Computed values

gaseous C16H41N3Si3 (SMILES CC(C)N=C(N(C(C)C)[Si](C)(C)C)N([Si](C)(C)C)[Si](C)(C)C), from the P-1 crystal, 2 f.u. per primitive cell by rev-vdW-DF2 -> lowest ω_harm 29 cm-1